First-principles data

## W3Si2 (P4/mbm), -2% biaxial strain in the (001) plane
r2SCAN+SOC results
density of states within about 0.2 eV of the Fermi level: 0.469 states/eV per atom
mean in-plane stress, positive in tension: -6.827 GPa

## TaZr5Si4 (#83), ε_biax = +2.4% in the (001) plane, all other strains zero
GGA-PBEsol results
density of states within about 0.2 eV of the Fermi level: 0.656 states/eV per atom
energy relative to the unstrained cell: 22.00 meV/atom
mean in-plane stress, positive in tension: 8.138 GPa

## Lu2AsSb (R-3m)
r²SCAN results
density of states within about 0.2 eV of the Fermi level: 0.116 states/eV per atom

## ZrMnZn3Hg (R3m)
r²SCAN results
density of states within about 0.2 eV of the Fermi level: 0.578 states/eV per atom
spin polarisation near the Fermi level: -23.86 %
largest spin moment on one atom: 3.810 μB

## Sr2MgIn3 (Cm)
r²SCAN results
density of states within about 0.2 eV of the Fermi level: 0.368 states/eV per atom

## MoTaC2 (#187), shear strain of +6.75% between the [0001] and [11-20] directions
MN12-SX results
density of states within about 0.2 eV of the Fermi level: 0.354 states/eV per atom
mean Fermi velocity: 5.116 10⁵ m/s

## CrZrHf2N4 (#47)
optB86b-vdW results
density of states within about 0.2 eV of the Fermi level: 0.376 states/eV per atom
spin polarisation near the Fermi level: 5.47 %
largest spin moment on one atom: 2.541 μB

## Al5IrCo4 (#123)
optB88-vdW results
remark: doubtful
density of states within about 0.2 eV of the Fermi level: 0.465 states/eV per atom
largest spin moment on one atom: 0.003 μB

## Au4Pd3Ti2 (#12)
HISS+SOC results
density of states within about 0.2 eV of the Fermi level: 0.285 states/eV per atom

## FeMn5 (#65)
HSE06 results
density of states within about 0.2 eV of the Fermi level: 0.346 states/eV per atom
spin polarisation near the Fermi level: -26.53 %
largest spin moment on one atom: 4.235 μB

## PdZrGe (#186)
OFR2 results
density of states within about 0.2 eV of the Fermi level: 0.280 states/eV per atom
energy relative to the Pnma structure: 80.95 meV/atom

## MoZrS2Te2 (#187), lattice parameters set to TiMoS2Te2 values
r2SCAN+rVV10 results
density of states within about 0.2 eV of the Fermi level: 0.726 states/eV per atom

## B3AsSb2 (#8)
GGA-PBEsol results
density of states within about 0.2 eV of the Fermi level: 0.150 states/eV per atom

## CdAsI (#11), ε_biax = +3% in the (001) plane, all other strains zero
TASK results
density of states within about 0.2 eV of the Fermi level: 0.192 states/eV per atom

## Ni2Cu5 (R-3m)
GGA-PBEsol results
density of states within about 0.2 eV of the Fermi level: 0.760 states/eV per atom
spin polarisation near the Fermi level: -48.39 %
largest spin moment on one atom: 0.420 μB

## YC2 (#15)
rMS-RPBEl results
density of states within about 0.2 eV of the Fermi level: 0.242 states/eV per atom